Task: estimate the DFT (r2SCAN) result for LiCuFe3Se4 in P-43m.
Answer: calculated density 4.81 g/cm^3, energy above the convex hull of competing phases 118 meV/atom and energy of cohesion 3.72 eV atom⁻¹